Computed values

Within r²SCAN, an O vacancy near the interface of nitrided SiO2 on the polar faces of 4H-SiC (3.4 Å into the amorphous SiO2 from interface 2, the C face, (000-1), of 4H-SiC against nitrided SiO2, at a site bonded to 2 Si) (remark: one site in one model; shallow levels aren't counted) is found to have a stable charge across the gap of 4H-SiC of 0.00 e.